Calculations on the reaction Ru(tmm)(CO)3 → Ru(tmm)(CO)2* + CO* (Ru(tmm)(CO)3 = tricarbonyl(trimethylenemethane)ruthenium) at a full inhibitor layer of hexanethiol (bound by HexSH → C6H13S* + ½ H2; 5.7 per nm²), less one molecule per cell, on clean (0001) surface of ruthenium (supercell area of 1.57 nm²) with optB88-vdW//r2SCAN+rVV10 (remark: not checked against measurements; the inhibitors move aside, over an unknown barrier; the top may be a constrained point on the way into the layer) yield an apparent barrier (transition state vs. separated reactants) of 0.64 eV and a ΔE‡ shift of the TS level by the inhibitor (inhibited − uninhibited, best site on each) of 3.79 eV.

With HSE06-D3(BJ)//r2SCAN+rVV10, we obtain for the reaction Ru(dmbd)(CO)3 → Ru(dmbd)(CO)2* + CO (Ru(dmbd)(CO)3 = tricarbonyl(2,3-dimethylbutadiene)ruthenium) at a full inhibitor layer of acetylacetone (enol) (bound by Hacac + NH2* → C5H7O2* + NH3; 3.4 per nm²), less one molecule per cell, on NH2/NH-terminated amorphous Si3N4 (4.3 NH2/nm², 4.3 NH/nm²) (supercell area of 1.16 nm²) (remark: not checked against measurements; a higher saddle may lie on the way; a spectator ligand has slipped on or left its metal; from a constrained structure, not a true saddle; its edge-sharing tetrahedra may be unusually reactive; one patch of a glass that a learned potential made; the constraint may raise the top; the slab has a lower form; the true top may be higher) an apparent barrier (transition state vs. separated reactants) of 3.09 eV, a reaction barrier from the adsorbed state of 3.79 eV and a ΔE‡ shift of the TS level by the inhibitor (inhibited − uninhibited, best site on each) of 2.05 eV.

Calculations on the reaction [C4H12NSi]* + Mo(PhEt)2 → [C4H12NSi]Mo(PhEt)* + PhEt (Mo(PhEt)2 = bis(ethylbenzene)molybdenum) at a full inhibitor layer of bis(dimethylamino)dimethylsilane (bound by SiMe2(NMe2)2 + H* → SiC4H12N* + C2H7N; 2.1 per nm²), less one molecule per cell, on amorphous SiO2 film surface with an areal OH density of 4.1/nm² (supercell area of 1.45 nm²) with HSE06-D3(BJ)//r2SCAN+rVV10 (remark: not checked against measurements; a lower path may exist; from a constrained structure, not a true saddle; one patch of a glass that a learned potential made; the reference layer relaxed to a lower form; the slab has a lower form) yield an apparent barrier (transition state vs. separated reactants) of 1.71 eV and a reaction barrier from the adsorbed state of 2.74 eV.

With optB88-vdW//r2SCAN+rVV10, we obtain for the reaction O-H* + Hf(NEtMe)4 → O-Hf(NEtMe)3* + HNEtMe (Hf(NEtMe)4 = tetrakis(ethylmethylamido)hafnium) on wurtzite CoO(0001) with 5.7 bridging OH per nm² (a model of cobalt's native oxide) (1.40 nm² cell) (remark: r2SCAN+rVV10 missed its lab check on barriers; this method nearly closes the oxide's gap) an apparent barrier (transition state vs. separated reactants) of -2.12 eV.

With HSE06-D3(BJ)//r2SCAN+rVV10, we obtain for the reaction WF6 → WF5* + F* on amorphous Al2O3 film surface with an areal OH density of 7.2/nm² (supercell area of 1.11 nm²) (remark: r2SCAN+rVV10 missed its lab check on barriers; a higher saddle may lie on the way; one patch of a glass that a learned potential made; other bonds change too; the saddle may be that of another motion; the slab has a lower form) an apparent barrier (transition state vs. separated reactants) of -1.50 eV.

With optB88-vdW//r2SCAN+rVV10, we obtain for the reaction [C5H7O2]* + WF6 → F* + [C5H7O2]WF5* at a full inhibitor layer of acetylacetone (enol) (bound by Hacac → C5H7O2* + ½ H2; 3.4 per nm²), less one molecule per cell, on bare TiN(100) (1.78 nm² cell) (remark: not checked against measurements; from a constrained structure, not a true saddle) an apparent barrier (transition state vs. separated reactants) of -0.50 eV.

Calculations on the reaction Hf(NMe2)4 → Hf(NMe2)3* + NMe2* (Hf(NMe2)4 = tetrakis(dimethylamido)hafnium) at a full inhibitor layer of methanesulfonic acid (bound by MeSO3H → CH3SO3* + ½ H2; 6.1 per nm²), less one molecule per cell, on clean (110) surface of tungsten (supercell area of 1.48 nm²) with r2SCAN+rVV10 (remark: not checked against measurements; a lower path may exist; from a constrained structure, not a true saddle; the inhibitors move aside, over an unknown barrier) yield an apparent barrier (transition state vs. separated reactants) of 2.67 eV and a ΔE‡ shift of the TS level by the inhibitor (inhibited − uninhibited, best site on each) of 6.25 eV.

Calculations on the reaction O-H* + HfCp(NMe2)3 → O-Hf(C5H5)(NMe2)2* + HNMe2 (HfCp(NMe2)3 = (cyclopentadienyl)tris(dimethylamido)hafnium) at a full inhibitor layer of pyrrole (bound by pyrrole + OH* → C4H4N* + H2O; 3.3 per nm²), less one molecule per cell, on amorphous HfO2 film surface with an areal OH density of 6.7/nm² (supercell area of 1.19 nm²) with optB88-vdW//r2SCAN+rVV10 (remark: not checked against measurements; an unconfirmed saddle; one patch of a glass that a learned potential made) yield an apparent barrier (transition state vs. separated reactants) of -0.01 eV, a reaction barrier from the adsorbed state of 1.64 eV and a ΔE‡ shift of the TS level by the inhibitor (inhibited − uninhibited, best site on each) of 1.72 eV.

With rev-vdW-DF2//r2SCAN+rVV10, we obtain for the reaction Ru(tmm)(CO)3 → Ru(tmm)(CO)2* + CO (Ru(tmm)(CO)3 = tricarbonyl(trimethylenemethane)ruthenium) at a full inhibitor layer of ethanol (bound by EtOH + OH* → C2H5O* + H2O; 4.1 per nm²) on amorphous TiO2 film surface with an areal OH density of 4.1/nm² (supercell area of 1.46 nm²) (remark: not checked against measurements; one patch of a glass that a learned potential made) an apparent barrier (transition state vs. separated reactants) of 1.52 eV, a reaction barrier from the adsorbed state of 2.12 eV, a ΔE‡ shift of the TS level by the inhibitor (inhibited − uninhibited, best site on each) of 0.46 eV, a reaction energy before product desorption, relative to the separated reactants of 0.84 eV and a ΔE, separated reactants → separated products of 1.00 eV.

Calculations on the reaction Hf(NEtMe)4 → C12H31HfN4* + H* (by C-H scission; Hf(NEtMe)4 = tetrakis(ethylmethylamido)hafnium) at a full inhibitor layer of 3-hexyne (bound by hexyne → C6H9* + ½ H2; 2.7 per nm²), less one molecule per cell, on clean (111) surface of copper (supercell area of 1.48 nm²) with optB88-vdW//r2SCAN+rVV10 (remark: not checked against measurements; the inhibitors move aside, over an unknown barrier) yield an apparent barrier (transition state vs. separated reactants) of 0.04 eV, a reaction barrier from the adsorbed state of 1.35 eV and a ΔE‡ shift of the TS level by the inhibitor (inhibited − uninhibited, best site on each) of 0.96 eV.